Task: estimate the r2SCAN result for BaSrRh2In4 in Amm2, orthorhombic.
Answer: real part of the dielectric constant at a wavelength of 633 nm -1.6 and dielectric loss factor ε″ at 633 nm wavelength 13

Q: What does r2SCAN give for NiAu3 in P4/mmm?
A: The formation energy from the elements is 0.1 eV per atom.

Q: What does r2SCAN give for La2Cu4ZnAl3 in P-4m2?
A: The volume-normalized absorption cross section of a small nanosphere in water (400–700 nm) is 24 μm²/μm³ and the volume-normalized absorption cross section of a small nanosphere in water (700–1350 nm) is 5.1 μm²/μm³.

Task: estimate the r2SCAN+rVV10 result for orthorhombic Ba<sub>2</sub>PrInSe<sub>5</sub> in Cmc2<sub>1</sub>.
Answer: elastic shear modulus 21.5 GPa, E-modulus 54.5 GPa, lateral contraction ratio ν 0.27, ρ<sub>calc</sub> 5.58 g/cm³, K 38.1 GPa and universal anisotropy 0.68

Task: estimate the r2SCAN result for tetragonal MgPd<sub>9</sub>Bi<sub>2</sub> in P4/mmm.
Answer: mean net atomic charge of Mg from Bader analysis 1.61 e, mean net atomic charge of Pd from Bader analysis -0.34 e and mean net atomic charge of Bi from Bader analysis 0.72 e

Q: What does r2SCAN give for tetragonal Ca<sub>2</sub>CuAu<sub>3</sub>Ga<sub>4</sub> in P-4m2?
A: The L* is 87, the a* is -3, the b* coordinate in CIELAB colour space is 6 and the CIELAB chroma C* is 6.

Q: What does r2SCAN give for La2Mg4NiAg in Amm2?
A: The formation energy from the elements is -0.2 eV per atom.

Task: estimate the r2SCAN+rVV10 result for the 119Sn Mössbauer spectrum of NaTiSnCl6 in C2/c.
Answer: isomer shift (IS) at the Sn site relative to CaSnO<sub>3</sub> or SnO<sub>2</sub> 4.34 mm/s, Sn quadrupole splitting 0.17 mm/s, zz component of the Sn electric-field-gradient tensor in its principal axis system -2.01 ×10²¹ V/m² and η<sub>Q</sub>(Sn) 0.20

Q: What does r2SCAN give for monoclinic Sc<sub>4</sub>Ag<sub>3</sub>In<sub>2</sub> in C2/m?
A: The mean atomic volume is 21 Å^3/atom.

Task: estimate the r2SCAN+rVV10 result for orthorhombic RbLiU<sub>2</sub>Se<sub>4</sub> in Cmcm.
Answer: formation energy from the elements -1.6 eV per atom

Q: What does r2SCAN give for orthorhombic Ti<sub>2</sub>Ta<sub>2</sub>Zn in Fmmm?
A: The net spin moment is 0.0 μB per atom.

Task: estimate the r2SCAN result for orthorhombic Sc<sub>5</sub>Te<sub>2</sub> in Cmcm.
Answer: plasma energy ħω_p 2.39 eV, root-mean-square Fermi velocity 2.58 ×10⁵ m/s, resistivity–mean free path product (ρλ) 24.7 ×10⁻¹⁶ Ω m², min. plasma freq. 1.12 eV, largest intraband plasma frequency 2.91 eV and ρλ along the most favorable axis 16.8 ×10⁻¹⁶ Ω m²